DFT results

When Fe8Ga in I4/mmm is calculated with DFT (LDA) (remark: doubtful: it includes the strain energy of another functional's geometry), the formation energy is 0.05 eV atom⁻¹.
We ran DFT (r2SCAN) on zinc-blende ZnSe and found that its average ε_∞ is 6.407, its long-wavelength refractive index n_∞ averaged over polarisation directions is 2.531 and its optical birefringence (extraordinary minus ordinary) is 0.000. When it is measured, the electronic permittivity is 6.2 and the refractive index is 2.4 (at 2500 nm).
When VLi₂RbO₄ in I4̄2m, #121 (on the lattice of KLi2VO4) is calculated with DFT (r2SCAN), the minimum optical phonon frequency ω_min at the Γ point (imaginary modes negative) is 114.9 cm⁻¹, the average ε_∞ is 3.170, the long-wavelength refractive index n_∞ averaged over polarisation directions is 1.780 and the optical birefringence (extraordinary minus ordinary) is 0.047.
We ran DFT (r2SCAN) on SnIn₂Te₅ in P1, #1 and found that its theoretical lowest direct bandgap is 0.958 eV.